Formula	Symmetry	Functional	Remark	Onset of direct absorption at 1 per μm [eV]	Calculated onset above band gap [eV]	Onset of direct absorption at 10 per μm [eV]	Direct absorption at 589 nm [per μm]	Efficiency of an ideal solar cell 0.5 μm thick by direct absorption [%]
Li2AgSbBr6	R3	r2SCAN+rVV10 shifted to the HSE06 gap	-	3.52	0.32	3.54	0.00	1.1
KRhBeH6	P312	r2SCAN shifted to the HSE06 gap	-	4.01	1.30	4.41	0.00	0.0
TlAgCaF6	P42nm	r2SCAN shifted to the HSE06 gap	-	3.00	0.35	3.70	0.00	4.3
PbCd2ZnF8	P2/m	r2SCAN shifted to the HSE06 gap	-	5.27	0.35	5.47	0.00	0.0
C24H26Cl14N4Si	C2/m	r2SCAN+rVV10 shifted to the HSE06 gap	-	4.02	0.15	5.27	0.00	0.0
AlTaVO6	P42nm	r2SCAN+U shifted to the HSE06 gap	-	3.24	0.12	4.27	0.00	1.9
LaMgB5O10	P21/c	r2SCAN shifted to the HSE06 gap	-	7.86	0.07	8.24	0.00	0.0
SnSiO3	P2/c	r2SCAN shifted to the HSE06 gap	-	3.61	0.15	4.33	0.00	0.8
Na5Ho4Si4O16F	I-4	r2SCAN shifted to the HSE06 gap	4f levels left out	7.04	0.34	7.83	0.00	0.0
AgPaSiO5	C2/c	r2SCAN shifted to the HSE06 gap	-	4.65	0.14	5.01	0.00	0.0
LiGaOS	Pmc21	r2SCAN shifted to the HSE06 gap	-	4.66	0.30	5.21	0.00	0.0
Ba2SrRe2N6	C2/m	r2SCAN shifted to the HSE06 gap	-	3.10	0.27	3.74	0.00	3.1